r²SCAN run on Ba2Pd2Au15 (space group R-3m) finished: plasma frequency ωp = 4.48 eV, square root of the mean-square Fermi velocity = 7.43 ×10⁵ m/s, product of resistivity and mean free path = 19.4 ×10⁻¹⁶ Ω m², lowest plasma frequency ωp = 4.13 eV, largest principal value of ωp = 5.10 eV, ρλ product along the best axis = 15.3 ×10⁻¹⁶ Ω m²
r²SCAN run on α-TiCr2 finished: plasma frequency ωp = 4.27 eV, square root of the mean-square Fermi velocity = 4.53 ×10⁵ m/s, product of resistivity and mean free path = 13.0 ×10⁻¹⁶ Ω m²
r²SCAN run on La2Ni3Ga5 (space group Ibam) finished: plasma frequency ωp = 2.49 eV, square root of the mean-square Fermi velocity = 2.98 ×10⁵ m/s, product of resistivity and mean free path = 26.1 ×10⁻¹⁶ Ω m², lowest plasma frequency ωp = 2.02 eV, largest principal value of ωp = 3.07 eV, ρλ product along the best axis = 18.1 ×10⁻¹⁶ Ω m²
r²SCAN run on ScZr2Ru4Al (space group R-3m) finished: plasma frequency ωp = 4.17 eV, square root of the mean-square Fermi velocity = 4.80 ×10⁵ m/s, product of resistivity and mean free path = 14.9 ×10⁻¹⁶ Ω m², lowest plasma frequency ωp = 4.09 eV, largest principal value of ωp = 4.34 eV, ρλ product along the best axis = 13.9 ×10⁻¹⁶ Ω m²
r²SCAN run on kagome Fe3Sn2 (space group R-3m) finished: plasma frequency ωp = 3.90 eV, square root of the mean-square Fermi velocity = 4.32 ×10⁵ m/s, product of resistivity and mean free path = 17.1 ×10⁻¹⁶ Ω m², lowest plasma frequency ωp = 3.53 eV, largest principal value of ωp = 4.07 eV, ρλ product along the best axis = 15.4 ×10⁻¹⁶ Ω m²
r²SCAN+rVV10 run on SrEuTe2 (space group R-3m) finished: plasma frequency ωp = 0.42 eV, square root of the mean-square Fermi velocity = 1.95 ×10⁵ m/s, product of resistivity and mean free path = 784 ×10⁻¹⁶ Ω m², lowest plasma frequency ωp = 0.40 eV, largest principal value of ωp = 0.43 eV, ρλ product along the best axis = 742 ×10⁻¹⁶ Ω m²
r²SCAN run on YSc2S (space group R3m) finished: plasma frequency ωp = 1.86 eV, square root of the mean-square Fermi velocity = 2.76 ×10⁵ m/s, product of resistivity and mean free path = 40.7 ×10⁻¹⁶ Ω m², lowest plasma frequency ωp = 1.61 eV, largest principal value of ωp = 1.97 eV, ρλ product along the best axis = 35.9 ×10⁻¹⁶ Ω m²
r²SCAN run on YNiSi3 (space group Cmmm) finished: plasma frequency ωp = 4.16 eV, square root of the mean-square Fermi velocity = 6.78 ×10⁵ m/s, product of resistivity and mean free path = 20.4 ×10⁻¹⁶ Ω m², lowest plasma frequency ωp = 2.61 eV, largest principal value of ωp = 4.88 eV, ρλ product along the best axis = 15.4 ×10⁻¹⁶ Ω m²